wurtzite BrLi by DFT (PBE) => VRH shear modulus G 6.98 GPa, modulus of elasticity (Hill average) 18.70 GPa, elastic modulus C11 29.01 GPa, elastic modulus C12 15.64 GPa, elastic modulus C13 13.83 GPa; vs measured: BrLi (NaCl structure, Fm-3m): Young's modulus = 37.67 GPa (polycrystal, 298 K, Voigt-Reuss-Hill average of single-crystal constants, from single-crystal elastic constants); BrLi (rock salt, Fm-3m): shear modulus = 14.7 GPa (300 K, Hill average of single-crystal elastic constants, ultrasonic pulse)
ordered In0.25Ga0.75Te [P3m1] by PBE+D3(BJ) => VRH shear modulus G 16.57 GPa, modulus of elasticity (Hill average) 41.09 GPa, elastic modulus C11 66.66 GPa, elastic modulus C12 19.71 GPa, elastic modulus C13 11.83 GPa
Sc-Ga compound Sc2Ga [P63/mmc] by PET-MAD-S 1.6 (machine-learned potential) => VRH shear modulus G 47.31 GPa, modulus of elasticity (Hill average) 117.8 GPa, elastic modulus C11 147.7 GPa, elastic modulus C12 66.31 GPa, elastic modulus C13 35.98 GPa, elastic modulus C33 128.5 GPa
wurtzite AlAs [P63mc] by DFT (PBEsol) => VRH shear modulus G 37.99 GPa, modulus of elasticity (Hill average) 96.97 GPa, elastic modulus C11 128.3 GPa, elastic modulus C12 50.65 GPa, elastic modulus C13 36.48 GPa; vs measured: AlAs (F-43m): shear modulus = 42.4 GPa, Young's modulus = 116 GPa